Computed values

- rhombohedral LuOBr (lutetium oxybromide) in R-3m: PBE net magnetization 0.00 μB/atom
- Sr2Cu2MnO2Se2 in I4/mmm: r2SCAN calculated direct band gap 0.67 eV
- Fe(SO4)F in C2/c, element: Fe: PBEsol+U+V (U and V by linear response) PBEsol+U+V band gap 3.49 eV
- Li6GdAg3 in C2/m: r2SCAN atomic volume 18.9 Å^3/atom
- Cr3TeBr7 in P3m1: r2SCAN+rVV10 calculated isolated monolayer bandgap 1.72 eV
- tetragonal CoNiBe2 in P4/mmm: r2SCAN shear elastic modulus 138.7 GPa, tensile modulus 341 GPa
- AuInCl4 in C2/c: r2SCAN atomic volume 29.1 Å^3/atom
- rhombohedral FeRhO3 in R-3: r2SCAN+rVV10 calculated direct band gap 0.83 eV